Computed values

[PBEsol] CoPtOSe in R3m, (11-20)-oriented surface, 7.7 Å thick: surface energy = 0.61 J/m2
[PBE] CoMnTi2 in P4/mmm, (110)-oriented surface, 6.3 Å thick: surface energy = 2.43 J/m2
[PBE] AlGa4P5 in Imm2, (100)-oriented surface, 5.8 Å thick: surface energy = 0.84 J/m2
[MACE-MPA-0 (machine-learned potential)] rutile SnO2 in P42/mnm, (100) surface, 12.1 Å film: surface energy = 1.14 J/m2
[PBEsol] HfZrS4 in I-4m2, (100) surface, 5.1 Å film (remark: doubtful: it includes the strain energy of another functional's geometry): surface energy = 0.33 J/m2
[SevenNet-0 (machine-learned potential)] KBiS2 (potassium bismuth sulfide) in P4/mmm, (110)-oriented surface, 8.9 Å thick: surface energy = 0.01 J/m2
[PBE] Ti2MoAl in Fm-3m, (110) surface, 11.1 Å film (remark: doubtful: it includes the strain energy of another functional's geometry): surface energy = 2.06 J/m2
[PBEsol] GaAl4PSb4 in R3m, (11-20) surface, 8.5 Å film: surface energy = 0.58 J/m2
[r2SCAN] NaTaO3 (sodium tantalate) in R3c, (11-20)-oriented surface, 11.0 Å thick: surface energy = 1.24 J/m2
[PBEsol] Cd5S2SeTe2 in R3m, (11-20) surface, 6.5 Å film: surface energy = 0.31 J/m2
[LDA] Sc2InN3 in I4/mmm, (110) surface, 6.8 Å film (remark: doubtful: it includes the strain energy of another functional's geometry): surface energy = 1.29 J/m2
[PBEsol] FePd (iron palladium) in R-3m, (11-20)-oriented surface, 8.1 Å thick (remark: doubtful: it includes the strain energy of another functional's geometry): surface energy = 2.19 J/m2
[PET-MAD-S 1.6 (machine-learned potential)] Ga2InSb3 in I-4m2, (100)-oriented surface, 4.4 Å thick: surface energy = 0.43 J/m2
[LDA] Al4NiRu in R-3m, (11-20)-oriented surface, 4.0 Å thick (remark: doubtful: it includes the strain energy of another functional's geometry): surface energy = 1.67 J/m2
[SevenNet-0 (machine-learned potential)] InScN2 in Pmmn, (010)-oriented surface, 6.9 Å thick: surface energy = 0.72 J/m2
[PBEsol] hexagonal GeSb2Te4 in R-3m, (10-11) surface, 3.7 Å film (remark: doubtful: it includes the strain energy of another functional's geometry): surface energy = 0.46 J/m2
[LDA] NiFeB in Fmmm, (110)-oriented surface, 7.1 Å thick (remark: doubtful: it includes the strain energy of another functional's geometry): surface energy = 3.08 J/m2
[LDA] MnP-type ZrTe in Pnma, (001) surface, 14.1 Å film (remark: doubtful: it includes the strain energy of another functional's geometry): surface energy = 1.35 J/m2
[PET-OMat-S (machine-learned potential)] Al4RhCo in R-3m, (11-20)-oriented surface, 6.1 Å thick: surface energy = 1.37 J/m2
[PBE] rutile (titanium dioxide), (110)-oriented surface, 6.4 Å thick (remark: doubtful: it includes the strain energy of another functional's geometry): surface energy = 0.22 J/m2 [measured: TiO2 (rutile, P42/mnm): mean surface energy 2.2 J/m² (anhydrous surface)]
[revPBE] Al2InAs3 in I-4m2, (100)-oriented surface, 6.1 Å thick (remark: doubtful: it includes the strain energy of another functional's geometry): surface energy = 0.59 J/m2
[vdW-DF-cx] GaAlSc4N6 in C2/m, (010)-oriented surface, 13.8 Å thick (remark: doubtful: it includes the strain energy of another functional's geometry): surface energy = 3.06 J/m2
[PET-OMAD-S (machine-learned potential)] Li2BaGeS4 in I-42m, (100)-oriented surface, 6.7 Å thick: surface energy = 0.42 J/m2
[r2SCAN] Al2PtRh in P4/mmm, (110)-oriented surface, 4.4 Å thick (remark: doubtful: it includes the strain energy of another functional's geometry): surface energy = 1.57 J/m2